Relaxed structures from a DFT study of Mo substituting for Al at the Σ3 (112)[1-10] symmetric tilt grain boundary in L12 Al3Sc

They can include metastable forms and reference structures, such as a clean host or a free molecule. Learned potentials proposed many of the starting structures, and made any amorphous part.

A periodic cell (Al179MoSc60), relaxed in r2SCAN with the first 40 atoms held:
240
Lattice="11.5587 7.0782 0 -11.5587 7.0782 0 0 0 25.6101" pbc="T T T"
Sc 0 2.244 0.125
Sc 0 9.322 0.125
Al -7.167 4.613 0.354
Al -4.392 4.613 0.354
Al 4.392 4.613 0.354
Al 7.167 4.613 0.354
Al -1.486 4.699 0.416
Al 1.485 4.699 0.416
Al -1.486 11.777 0.416
Al 1.485 11.777 0.416
Sc -2.957 2.21 0.86
Sc 2.957 2.21 0.86
Al -5.78 9.195 0.866
Al 5.779 9.195 0.866
Sc -2.957 9.288 0.86
Sc 2.957 9.288 0.86
Al -10.169 7.025 1.826
Al -1.39 7.025 1.826
Al 1.39 7.025 1.826
Al 10.169 7.025 1.826
Al -7.186 6.944 1.862
Al -4.374 6.944 1.862
Al 4.373 6.943 1.862
Al 7.185 6.943 1.862
Al -5.78 4.835 23.697
Sc -2.883 4.805 23.654
Sc 2.883 4.805 23.654
Al 5.779 4.835 23.697
Sc -2.883 11.883 23.654
Sc 2.883 11.883 23.654
Al 0 4.733 23.753
Al 0 11.811 23.753
Al -9.997 7.127 24.718
Al -1.562 7.127 24.718
Al 1.562 7.127 24.718
Al 9.997 7.127 24.718
Al -7.208 7.172 24.718
Al -4.351 7.172 24.718
Al 4.351 7.172 24.718
Al 7.208 7.172 24.718
Al -2.891 4.58 2.744
Al 2.909 4.582 2.746
Al -2.893 11.657 2.742
Al 2.908 11.656 2.74
Sc -5.771 4.569 2.776
Sc 0.011 4.626 2.782
Sc 5.786 4.568 2.778
Sc 0.008 11.699 2.774
Al -1.41 2.23 3.398
Al 1.433 2.232 3.403
Al -1.411 9.304 3.402
Al 1.431 9.304 3.405
Al -7.212 9.286 3.466
Al -4.325 9.287 3.468
Al 4.345 9.286 3.465
Al 7.233 9.288 3.463
Sc -8.662 6.978 4.349
Al 5.793 6.974 4.349
Sc 8.689 6.981 4.348
Al 0.015 14.074 4.34
Al -5.766 6.971 4.352
Sc -2.868 6.977 4.358
Al 0.016 6.994 4.354
Sc 2.898 6.978 4.363
Al -7.211 4.624 5.221
Al -4.313 4.627 5.221
Al -1.422 4.642 5.223
Al 1.465 4.645 5.232
Al 4.348 4.627 5.231
Al 7.24 4.631 5.223
Al -1.43 11.712 5.208
Al 1.46 11.712 5.213
Al -2.859 2.273 5.973
Sc 0.025 2.279 5.968
Al 2.905 2.277 5.981
Sc -5.757 9.329 5.989
Al -2.861 9.346 5.98
Al 2.899 9.346 5.984
Sc 5.798 9.335 5.982
Sc 0.016 9.351 5.969
Al 7.25 6.981 6.848
Al 10.158 6.987 6.835
Al -10.089 6.989 6.851
Al -7.213 6.975 6.855
Al -4.307 6.969 6.856
Al -1.405 6.99 6.878
Al 1.462 6.985 6.887
Al 4.367 6.969 6.866
Al -5.761 4.617 7.737
Al 5.812 4.616 7.748
Sc -2.865 11.711 7.735
Al 0.022 11.711 7.732
Sc 2.909 11.709 7.745
Sc -2.859 4.636 7.753
Sc 2.941 4.639 7.788
Al 0.043 4.664 7.752
Al 4.351 9.323 8.45
Al -1.384 2.277 8.452
Al 1.482 2.279 8.472
Al -7.208 9.308 8.451
Al -4.303 9.321 8.456
Al -1.419 9.338 8.476
Al 7.254 9.34 8.463
Al 1.442 9.353 8.469
Sc -5.764 6.979 9.333
Al 8.734 7.015 9.294
Al -8.633 6.986 9.371
Al -2.88 6.991 9.361
Al 2.953 7.008 9.359
Sc 5.834 6.992 9.362
Sc 0.05 14.091 9.363
Sc 0.052 7.027 9.462
Al 1.51 11.809 10.345
Al -7.185 4.677 10.44
Al -4.342 4.678 10.419
Al -1.435 4.738 10.355
Al 7.197 4.663 10.367
Al 1.557 4.765 10.403
Al -1.496 11.823 10.357
Sc -2.805 2.325 10.812
Sc -2.898 9.382 10.848
Sc 2.88 9.397 10.824
Al 5.758 9.391 10.822
Sc 2.922 2.331 10.851
Al 0.05 2.394 10.926
Al -5.784 9.394 10.887
Al -0.01 9.503 10.928
Al 4.351 4.941 10.956
Al 7.62 6.945 11.752
Al -9.964 7.037 11.907
Al -7.208 6.985 11.909
Al -4.376 6.975 11.901
Al -1.655 7.028 11.916
Al 10.191 7.078 11.889
Al 2.371 6.972 12.115
Mo 5.226 7.182 12.464
Sc 0.036 4.875 12.919
Sc 0.017 11.873 12.919
Al 7.12 9.397 13.111
Al -1.46 2.382 13.208
Al 1.479 2.365 13.226
Al -1.488 9.426 13.22
Al 1.434 9.364 13.201
Al -7.19 9.48 13.181
Al -4.388 9.501 13.178
Al 4.244 9.484 13.17
Sc -3.011 4.799 13.627
Al -5.824 4.895 13.695
Sc -2.96 11.908 13.656
Sc 2.936 11.909 13.663
Sc 2.954 4.774 13.794
Al 5.73 4.834 13.792
Al -10.19 7.106 14.624
Al -1.409 7.085 14.618
Al 7.07 7.118 14.611
Al 10.131 7.113 14.605
Al 1.351 7.081 14.671
Al -7.213 7.167 14.678
Al -4.401 7.162 14.661
Al 4.192 7.162 14.781
Al -2.946 2.457 15.51
Sc 5.726 9.524 15.55
Sc -0.028 2.437 15.58
Al 2.869 2.447 15.582
Sc -0.036 9.507 15.594
Sc -5.806 9.558 15.592
Al -2.917 9.553 15.551
Al 2.835 9.558 15.581
Al -1.467 4.821 16.208
Al -1.449 11.912 16.204
Al 1.395 11.909 16.206
Al -7.251 4.834 16.285
Al -4.369 4.827 16.267
Al 1.391 4.82 16.265
Al 7.203 4.834 16.291
Al 4.303 4.821 16.356
Al -0.037 0.073 17.148
Sc 8.623 7.167 17.123
Al -0.033 7.145 17.173
Sc -8.701 7.157 17.178
Al -5.802 7.16 17.16
Sc -2.907 7.161 17.159
Sc 2.843 7.163 17.217
Al 5.737 7.161 17.183
Al -1.484 2.429 18.016
Al 1.412 2.427 18.036
Al -7.248 9.515 18.047
Al -4.35 9.519 18.037
Al -1.471 9.517 18.031
Al 1.416 9.517 18.04
Al 4.308 9.527 18.04
Al 7.191 9.525 18.017
Sc -5.801 4.823 18.808
Al -2.909 4.8 18.789
Sc -0.032 4.794 18.792
Al 2.855 4.798 18.826
Sc 5.765 4.813 18.839
Al -2.898 11.891 18.793
Sc -0.018 11.882 18.776
Al 2.862 11.884 18.8
Al -10.142 7.173 19.677
Al -7.248 7.185 19.672
Al -4.344 7.185 19.666
Al -1.463 7.174 19.678
Al 1.413 7.174 19.694
Al 4.308 7.187 19.681
Al 7.217 7.191 19.658
Al 10.093 7.176 19.664
Al -0.022 2.445 20.553
Sc -2.913 2.459 20.565
Sc 2.875 2.453 20.576
Al -5.793 9.549 20.565
Sc -2.91 9.539 20.57
Al -0.019 9.531 20.559
Sc 2.877 9.538 20.578
Al 5.763 9.556 20.552
Al -7.238 4.847 21.282
Al -4.341 4.849 21.278
Al -1.448 4.822 21.286
Al 1.415 4.82 21.293
Al 4.32 4.844 21.29
Al 7.223 4.85 21.283
Al -1.444 11.906 21.281
Al 1.417 11.903 21.288
Sc -5.788 7.201 22.144
Sc 5.773 7.202 22.138
Sc -0.01 0.092 22.211
Al -8.665 7.196 22.192
Al -2.913 7.198 22.19
Sc -0.013 7.171 22.215
Al 2.894 7.198 22.197
Al 8.646 7.199 22.189
Al -1.503 2.38 23.177
Al 1.486 2.381 23.18
Al -1.501 9.459 23.18
Al 1.486 9.46 23.181
Al -7.206 9.492 23.289
Al -4.364 9.494 23.29
Al 4.356 9.493 23.289
Al 7.192 9.493 23.29

A periodic cell (Al179MoSc60), relaxed in r2SCAN with the first 40 atoms held:
240
Lattice="11.5587 7.0782 0 -11.5587 7.0782 0 0 0 25.6101" pbc="T T T"
Sc 0 2.244 0.125
Sc 0 9.322 0.125
Al -7.167 4.613 0.354
Al -4.392 4.613 0.354
Al 4.392 4.613 0.354
Al 7.167 4.613 0.354
Al -1.486 4.699 0.416
Al 1.485 4.699 0.416
Al -1.486 11.777 0.416
Al 1.485 11.777 0.416
Sc -2.957 2.21 0.86
Sc 2.957 2.21 0.86
Al -5.78 9.195 0.866
Al 5.779 9.195 0.866
Sc -2.957 9.288 0.86
Sc 2.957 9.288 0.86
Al -10.169 7.025 1.826
Al -1.39 7.025 1.826
Al 1.39 7.025 1.826
Al 10.169 7.025 1.826
Al -7.186 6.944 1.862
Al -4.374 6.944 1.862
Al 4.373 6.943 1.862
Al 7.185 6.943 1.862
Al -5.78 4.835 23.697
Sc -2.883 4.805 23.654
Sc 2.883 4.805 23.654
Al 5.779 4.835 23.697
Sc -2.883 11.883 23.654
Sc 2.883 11.883 23.654
Al 0 4.733 23.753
Al 0 11.811 23.753
Al -9.997 7.127 24.718
Al -1.562 7.127 24.718
Al 1.562 7.127 24.718
Al 9.997 7.127 24.718
Al -7.208 7.172 24.718
Al -4.351 7.172 24.718
Al 4.351 7.172 24.718
Al 7.208 7.172 24.718
Al -2.9 4.572 2.743
Al 2.902 4.572 2.743
Al 2.902 11.65 2.745
Al -2.899 11.651 2.746
Sc -5.78 4.561 2.776
Sc 0 4.617 2.776
Sc 5.78 4.562 2.776
Sc 0.002 11.695 2.779
Al -1.422 2.221 3.405
Al 1.422 2.222 3.405
Al -1.423 9.299 3.406
Al 1.425 9.3 3.409
Al -7.224 9.279 3.472
Al -4.336 9.28 3.471
Al 4.338 9.278 3.47
Al 7.225 9.28 3.473
Al 0.001 6.985 4.347
Al 0.001 14.064 4.35
Sc -8.675 6.97 4.36
Al -5.78 6.959 4.355
Sc -2.884 6.967 4.354
Sc 2.887 6.966 4.352
Al 5.781 6.959 4.356
Sc 8.677 6.97 4.361
Al -7.224 4.611 5.229
Al -4.333 4.611 5.223
Al -1.445 4.623 5.217
Al 1.448 4.623 5.216
Al 4.337 4.612 5.225
Al 7.229 4.611 5.227
Al -1.444 11.704 5.223
Al 1.447 11.703 5.222
Al -2.874 2.254 5.995
Sc 0.001 2.264 5.969
Al 2.876 2.255 5.997
Sc -5.783 9.313 6
Al -2.883 9.33 5.984
Sc 0.001 9.336 5.97
Al 2.885 9.332 5.984
Sc 5.784 9.313 6
Al -7.225 6.946 6.858
Al 7.227 6.948 6.857
Al -10.109 6.987 6.872
Al -4.326 6.953 6.858
Al -1.439 6.969 6.863
Al 1.444 6.968 6.863
Al 4.328 6.953 6.859
Al 10.112 6.988 6.874
Sc -2.894 4.609 7.745
Al 0.003 4.628 7.734
Sc 2.898 4.609 7.748
Al 0.002 11.688 7.736
Al -5.778 4.585 7.752
Al 5.781 4.585 7.755
Sc -2.891 11.687 7.764
Sc 2.895 11.687 7.765
Al -7.242 9.296 8.467
Al -4.326 9.296 8.472
Al -1.433 9.32 8.471
Al 1.438 9.321 8.472
Al 4.328 9.295 8.47
Al 7.244 9.297 8.467
Al -1.37 2.281 8.557
Al 1.371 2.283 8.558
Sc -5.776 6.947 9.338
Sc 5.777 6.947 9.338
Al -8.649 6.941 9.382
Al -2.892 6.929 9.388
Al 2.895 6.927 9.389
Al 8.65 6.941 9.383
Sc 0.002 6.991 9.392
Sc 0 14.04 9.38
Al -1.393 4.591 10.346
Al 1.396 4.588 10.349
Al -1.512 11.781 10.402
Al 1.513 11.779 10.401
Al -7.184 4.648 10.479
Al 7.187 4.647 10.473
Al -4.33 4.665 10.459
Al 4.332 4.663 10.466
Sc -2.878 9.338 10.844
Sc 2.882 9.337 10.845
Sc -2.9 2.264 10.863
Sc 2.902 2.262 10.864
Al -5.772 9.32 10.893
Al 5.775 9.321 10.894
Al 0.002 9.427 10.945
Mo 0 2.264 10.991
Al -7.234 6.976 11.918
Al -4.361 6.979 11.912
Al -1.573 6.99 11.894
Al 1.574 6.991 11.893
Al 4.362 6.981 11.914
Al 7.236 6.972 11.915
Al -10.085 7.077 11.89
Al 10.086 7.076 11.891
Sc 0.001 11.873 12.946
Sc 0.002 4.847 12.982
Al -1.436 2.36 13.216
Al 1.438 2.364 13.216
Al -1.483 9.43 13.216
Al 1.487 9.432 13.218
Al -7.16 9.528 13.172
Al -4.385 9.538 13.161
Al 4.389 9.54 13.162
Al 7.163 9.525 13.173
Sc -2.943 11.949 13.648
Sc -2.97 4.856 13.661
Sc 2.971 4.855 13.659
Al -5.793 4.956 13.684
Al 5.793 4.956 13.678
Sc 2.944 11.95 13.651
Al -1.386 7.117 14.626
Al 1.39 7.117 14.627
Al -10.169 7.132 14.658
Al 10.168 7.131 14.657
Al -7.192 7.21 14.675
Al -4.376 7.205 14.666
Al 4.379 7.205 14.666
Al 7.195 7.208 14.675
Al -2.894 2.486 15.53
Al 2.894 2.487 15.531
Al -2.896 9.58 15.549
Sc -0.001 2.445 15.629
Sc 0 9.531 15.584
Sc -5.774 9.586 15.59
Al 2.897 9.58 15.551
Sc 5.776 9.585 15.591
Al -1.422 4.848 16.208
Al 1.422 4.849 16.207
Al -1.421 11.93 16.219
Al 1.422 11.931 16.22
Al -7.226 4.872 16.279
Al -4.332 4.864 16.276
Al 4.333 4.864 16.276
Al 7.228 4.872 16.277
Al -0.001 0.085 17.177
Sc -8.674 7.187 17.175
Al -5.779 7.188 17.162
Sc -2.884 7.184 17.16
Al -0.001 7.167 17.154
Sc 2.884 7.183 17.162
Al 5.78 7.187 17.161
Sc 8.674 7.187 17.175
Al -1.451 2.453 18.039
Al 1.449 2.453 18.039
Al -7.225 9.54 18.036
Al -4.33 9.541 18.035
Al -1.444 9.529 18.027
Al 1.443 9.528 18.029
Al 4.329 9.542 18.035
Al 7.224 9.54 18.038
Sc -5.778 4.837 18.806
Al -2.881 4.822 18.796
Sc 0 4.816 18.781
Al 2.881 4.823 18.795
Sc 5.778 4.837 18.806
Al -2.882 11.896 18.795
Sc 0 11.891 18.791
Al 2.881 11.898 18.795
Al -10.119 7.184 19.683
Al -7.231 7.199 19.67
Al -4.326 7.2 19.666
Al -1.439 7.187 19.673
Al 1.438 7.186 19.674
Al 4.326 7.2 19.666
Al 7.231 7.2 19.67
Al 10.117 7.185 19.682
Sc -2.895 2.468 20.574
Al -0.001 2.459 20.559
Sc 2.894 2.467 20.573
Sc -2.893 9.546 20.57
Al -0.001 9.536 20.558
Sc 2.891 9.546 20.571
Al -5.779 9.563 20.556
Al 5.778 9.563 20.556
Al -1.431 4.834 21.285
Al 1.431 4.835 21.284
Al -7.228 4.857 21.28
Al -4.33 4.858 21.278
Al 4.33 4.858 21.279
Al 7.229 4.857 21.278
Al -1.432 11.91 21.288
Al 1.432 11.91 21.287
Sc -5.778 7.206 22.143
Sc 5.779 7.207 22.143
Sc 0 0.097 22.214
Al -8.655 7.202 22.192
Al -2.902 7.203 22.189
Sc 0 7.175 22.213
Al 2.902 7.202 22.19
Al 8.654 7.203 22.192
Al -1.494 2.383 23.18
Al 1.492 2.383 23.18
Al -1.493 9.461 23.179
Al 1.493 9.461 23.18
Al -7.201 9.494 23.291
Al -4.359 9.495 23.288
Al 4.357 9.493 23.29
Al 7.198 9.496 23.289

A periodic cell (Al179MoSc60), relaxed in r2SCAN with the first 40 atoms held:
240
Lattice="11.5587 7.0782 0 -11.5587 7.0782 0 0 0 25.6101" pbc="T T T"
Sc 0 2.244 0.125
Sc 0 9.322 0.125
Al -7.167 4.613 0.354
Al -4.392 4.613 0.354
Al 4.392 4.613 0.354
Al 7.167 4.613 0.354
Al -1.486 4.699 0.416
Al 1.485 4.699 0.416
Al -1.486 11.777 0.416
Al 1.485 11.777 0.416
Sc -2.957 2.21 0.86
Sc 2.957 2.21 0.86
Al -5.78 9.195 0.866
Al 5.779 9.195 0.866
Sc -2.957 9.288 0.86
Sc 2.957 9.288 0.86
Al -10.169 7.025 1.826
Al -1.39 7.025 1.826
Al 1.39 7.025 1.826
Al 10.169 7.025 1.826
Al -7.186 6.944 1.862
Al -4.374 6.944 1.862
Al 4.373 6.943 1.862
Al 7.185 6.943 1.862
Al -5.78 4.835 23.697
Sc -2.883 4.805 23.654
Sc 2.883 4.805 23.654
Al 5.779 4.835 23.697
Sc -2.883 11.883 23.654
Sc 2.883 11.883 23.654
Al 0 4.733 23.753
Al 0 11.811 23.753
Al -9.997 7.127 24.718
Al -1.562 7.127 24.718
Al 1.562 7.127 24.718
Al 9.997 7.127 24.718
Al -7.208 7.172 24.718
Al -4.351 7.172 24.718
Al 4.351 7.172 24.718
Al 7.208 7.172 24.718
Al -2.9 4.569 2.744
Al 2.901 4.566 2.746
Al -2.901 11.647 2.747
Al 2.9 11.647 2.746
Sc -5.782 4.559 2.776
Sc 0.001 4.611 2.777
Sc 5.78 4.562 2.783
Sc -0.002 11.694 2.784
Al -1.425 2.214 3.414
Al 1.421 2.218 3.412
Al -1.424 9.294 3.412
Al 1.423 9.296 3.414
Al -7.225 9.275 3.474
Al -4.337 9.275 3.473
Al 4.335 9.275 3.472
Al 7.222 9.274 3.474
Sc -8.68 6.959 4.36
Al -5.782 6.954 4.356
Sc -2.885 6.96 4.355
Al 0.002 6.976 4.352
Sc 2.886 6.959 4.359
Al 5.784 6.956 4.362
Sc 8.675 6.962 4.359
Al -0.006 14.056 4.36
Al -7.226 4.603 5.23
Al -4.333 4.604 5.227
Al -1.446 4.613 5.224
Al 1.444 4.613 5.223
Al 4.327 4.597 5.228
Al 7.224 4.617 5.238
Al -1.444 11.705 5.237
Al 1.45 11.687 5.224
Al -2.886 2.245 5.985
Sc -0.007 2.249 5.978
Al 2.878 2.244 5.989
Sc -5.78 9.307 5.999
Al -2.882 9.316 5.983
Sc 0 9.327 5.978
Al 2.883 9.324 5.989
Sc 5.779 9.31 5.997
Al -7.233 6.94 6.863
Al -4.33 6.939 6.856
Al 4.339 6.942 6.859
Al -10.135 6.954 6.873
Al -1.437 6.952 6.867
Al 1.436 6.951 6.87
Al 7.288 6.957 6.935
Al 10.051 6.968 6.957
Al -5.772 4.568 7.76
Sc -2.891 4.594 7.761
Al -0.007 4.595 7.754
Sc 2.89 4.595 7.771
Al 5.772 4.57 7.753
Sc -2.895 11.649 7.764
Al 0.003 11.679 7.751
Sc 2.895 11.672 7.772
Al -1.487 2.153 8.483
Al 1.418 2.236 8.479
Al 7.279 9.211 8.47
Al -7.233 9.28 8.47
Al -4.332 9.28 8.474
Al -1.427 9.302 8.48
Al 1.437 9.304 8.477
Al 4.341 9.292 8.468
Sc -5.777 6.937 9.338
Sc 5.748 6.937 9.35
Al -8.651 6.94 9.39
Al -2.901 6.935 9.382
Al 2.89 6.946 9.385
Mo 8.631 6.914 9.446
Sc -0.002 6.967 9.409
Sc 0.022 14.05 9.419
Al -4.36 4.646 10.444
Al -1.484 4.676 10.368
Al 1.507 4.693 10.387
Al 7.216 4.669 10.413
Al -1.52 11.801 10.383
Al 1.49 11.762 10.386
Al 4.37 4.646 10.521
Al -7.202 4.663 10.492
Sc 2.884 2.261 10.848
Sc -2.879 9.319 10.844
Sc 2.888 9.347 10.848
Sc -2.883 2.258 10.863
Al -5.769 9.323 10.883
Al 5.775 9.331 10.897
Al -0.002 9.431 10.941
Al 0.01 2.354 10.955
Al -10.007 7.024 11.924
Al -7.2 6.981 11.919
Al -4.35 6.959 11.911
Al -1.56 7.01 11.914
Al 1.564 7.029 11.916
Al 4.36 6.991 11.929
Al 7.212 7 11.868
Al 10.009 7.026 11.874
Sc 0.011 4.836 12.936
Sc 0.016 11.902 12.954
Al -7.156 9.554 13.147
Al -1.469 2.371 13.225
Al 1.498 2.38 13.226
Al -1.477 9.44 13.216
Al -4.379 9.529 13.153
Al 1.493 9.455 13.219
Al 4.387 9.543 13.169
Al 7.164 9.528 13.171
Al 5.793 4.982 13.614
Sc -2.951 4.862 13.675
Sc 2.962 4.871 13.673
Al -5.772 4.957 13.675
Sc -2.94 11.929 13.679
Sc 2.963 11.949 13.674
Al -10.169 7.133 14.635
Al -1.384 7.127 14.632
Al 1.393 7.133 14.633
Al 10.173 7.135 14.606
Al 7.197 7.215 14.639
Al -7.176 7.221 14.664
Al -4.367 7.211 14.665
Al 4.387 7.214 14.669
Al -2.895 9.592 15.549
Al -2.895 2.509 15.551
Sc 0.008 2.466 15.589
Al 2.91 2.515 15.551
Sc 0.003 9.542 15.582
Sc -5.77 9.604 15.573
Al 2.904 9.59 15.553
Sc 5.782 9.597 15.589
Al -1.419 4.859 16.221
Al 1.427 4.863 16.218
Al -1.413 11.944 16.206
Al 1.43 11.938 16.216
Al -7.219 4.882 16.28
Al -4.331 4.879 16.279
Al 4.339 4.879 16.278
Al 7.229 4.885 16.264
Al 0.002 0.101 17.159
Sc -8.672 7.197 17.16
Al -5.775 7.2 17.157
Sc -2.88 7.196 17.162
Al 0.004 7.177 17.158
Sc 2.891 7.194 17.16
Al 5.788 7.201 17.162
Sc 8.68 7.195 17.154
Al -1.441 2.459 18.029
Al 1.449 2.462 18.031
Al -4.331 9.549 18.032
Al -1.441 9.539 18.027
Al 1.448 9.538 18.028
Al 7.229 9.548 18.035
Al -7.221 9.551 18.03
Al 4.335 9.55 18.035
Sc -5.777 4.847 18.805
Al -2.879 4.829 18.794
Sc 0.004 4.825 18.784
Al 2.886 4.829 18.791
Sc 5.784 4.847 18.8
Al -2.878 11.907 18.792
Sc 0.003 11.903 18.779
Al 2.885 11.908 18.792
Al -10.118 7.195 19.674
Al -7.23 7.208 19.664
Al -4.325 7.209 19.664
Al -1.436 7.195 19.674
Al 1.444 7.193 19.674
Al 4.332 7.208 19.664
Al 7.235 7.207 19.664
Al 10.121 7.194 19.674
Sc -2.892 2.472 20.571
Al 0.002 2.464 20.554
Sc 2.896 2.474 20.57
Al 0.002 9.544 20.555
Al -5.777 9.571 20.555
Sc -2.891 9.551 20.571
Sc 2.895 9.552 20.571
Al 5.782 9.57 20.557
Al -1.43 4.836 21.285
Al 1.434 4.839 21.284
Al -7.228 4.864 21.277
Al -4.327 4.862 21.276
Al 4.332 4.863 21.276
Al 7.232 4.863 21.274
Al -1.431 11.916 21.283
Al 1.433 11.917 21.283
Sc -5.778 7.21 22.14
Sc 5.782 7.211 22.143
Sc 0.001 0.1 22.212
Al -8.655 7.205 22.19
Al -2.902 7.205 22.189
Sc 0.002 7.178 22.211
Al 2.904 7.205 22.19
Al 8.658 7.204 22.189
Al -1.494 2.384 23.181
Al 1.495 2.384 23.18
Al -1.494 9.462 23.18
Al 1.494 9.463 23.18
Al -7.201 9.495 23.291
Al -4.358 9.496 23.288
Al 4.359 9.495 23.294
Al 7.2 9.496 23.288
